Computed values

compound; space group; theory; remark; energy of mixing from SnSe and SrSe in the Fm-3m structure [meV/atom]
SrSnSe2; P4/mmm; MS0; doubtful: the cell and its end members may not have kept one structure; 16.32